formula  symmetry  case  method  remark  result
Ba2PbZr3O9  No. 5  (100) in-plane biaxial strain of +3.6%  ωB97X  -  calculated band gap 9.45 eV
PbNbNO2  No. 123  under 12 GPa  r²SCAN  -  change in volume -5.113 %
PdSBr  No. 12  -  r²SCAN+rVV10  doubtful  electron effective mass 0.63 electron masses
Rb2MnBr4  No. 69  -  PBEsol+DMFT  -  calculated band gap 3.76 eV
CdSn4Se5  No. 166  keeping the MgSn4Se5 lattice  r²SCAN  -  mean distance to the nearest neighbour 2.952 Å; mean distance from the Cd site to its 6 nearest neighbours 2.873 Å
KPrCdSe3  No. 63  -  GGA-PBEsol  -  magnetic moment 0.33 μB per atom
ordered Zn0.5Hg0.5S  No. 11  keeping the CdHgS2 lattice  HSE  -  calculated smallest direct gap 1.870 eV; hole mass (harmonic mean over directions) 0.427 m_e
InAlPSb  No. 156  -  GGA-PBEsol  -  volume 27.2 Å³ per atom
Ga2Al4P5As  No. 8  (001) in-plane biaxial strain of +3%  mBJ  -  electron effective mass 0.46 electron masses
Nb2V2Pt  P2/m  -  GGA-PBEsol  -  formation energy -0.18 eV per atom
SrLu2HfO6  No. 148  -  GGA-PBEsol  -  elastic Debye temperature 384.6 K
C42F28  No. 2  -  rVV10  -  shear modulus (Hill average) 3.71 GPa; Young's modulus (Hill average) 10.13 GPa; Poisson's ratio (Hill average) 0.366
WRu6Si5  No. 65  -  r²SCAN  -  density 9.969 g/cm³; mean distance to the nearest neighbour 2.530 Å; lattice constant a 4.129 Å; lattice constant b 12.42 Å; lattice constant c 6.044 Å; mean distance from the Si site to its 8 nearest neighbours 2.552 Å
CaMgPt4  F-43m  -  SevenNet-0 (machine-learned potential)  -  longitudinal speed of sound in a polycrystal 3.799 km/s; transverse speed of sound in a polycrystal 1.357 km/s; elastic Debye temperature 174.1 K
NbVInC  P-3m1  -  mBEEF  -  density of states within about 0.2 eV of the Fermi level 0.606 states/eV per atom
Ti2Ru4Ni2B  I4/mmm  -  BEEF-vdW  -  volume 12.9 Å³ per atom
Ti2Sn  No. 194  (10-10) in-plane biaxial strain of +2.4%  PET-OMat-S (machine-learned potential)  -  energy relative to the unstrained cell 12.34 meV/atom; mean in-plane stress, positive in tension 4.281 GPa
MnFeCoPt  I-4m2  -  GGA-PBEsol  not the ground state  bulk modulus 243 GPa
ordered InAs0.5Sb0.5  No. 160  -  LAK  doubtful: it includes the strain energy of another functional's geometry  formation energy -0.35 eV per atom
Ag2NiGeSe4  Pmn21  -  HISS  doubtful: it relaxed to a cell whose proportions differ from the given one's by over 8%  calculated smallest direct gap 1.156 eV
Mg2Zn3SSe4  No. 160  (10-10) in-plane biaxial strain of +3%  HSE  -  calculated band gap 2.36 eV
MgAg6Al  No. 123  -  GAM  -  volume 18.4 Å³ per atom
Rh4Co5Ni  No. 187  -  GGA-PBEsol  -  magnetic moment 1.00 μB per atom
Ti3Ni4Ge4  Immm  +1% biaxial strain in the (001) plane  PET-OMat-S (machine-learned potential)  -  volume 14.2 Å³ per atom
V8Ni  No. 139  -  GGA-PBEsol  -  elastic constant C33 307.2 GPa; elastic constant C44 49.83 GPa; Poisson's ratio (Hill average) 0.362; longitudinal speed of sound in a polycrystal 6.487 km/s; transverse speed of sound in a polycrystal 3.018 km/s; elastic Debye temperature 434.8 K
B1 CdTe  -  (110) in-plane biaxial strain of -1.5%  GGA-PBEsol  -  density of states within about 0.2 eV of the Fermi level 0.456 states/eV per atom; mean Fermi velocity 5.966 10⁵ m/s; energy relative to the unstrained cell 3.596 meV/atom; mean in-plane stress, positive in tension -1.336 GPa
FeRhPd2  No. 123  parallel spins  r²SCAN  -  density of states within about 0.4 eV of the Fermi level 0.728 states/eV per atom; spin polarisation near the Fermi level -20.13 %; largest spin moment on one atom 3.424 μB
BaPbRu2O6  No. 156  -  MS-B86bl  doubtful: it includes the strain energy of another functional's geometry  formation energy -1.25 eV per atom
TaSnSe2  No. 194  -  SevenNet-l3i5 (machine-learned potential)  without LO-TO splitting  highest zone-center phonon 270 cm⁻¹
TlAs2  No. 191  -  r²SCAN  -  formation energy 0.34 eV per atom
SbTeSe3  No. 11  under 3 GPa  r²SCAN  doubtful: the cell's symmetry or starting geometry may have kept it from a lower structure  longest distance from Se to its first shell of neighbours 2.993 Å; change in volume -9.952 %
L10 FePt  No. 123  -  PBEsol+DMFT  -  largest lasting moment of a d shell in the paramagnet 2.547 μB; largest instantaneous moment of a d shell 2.791 μB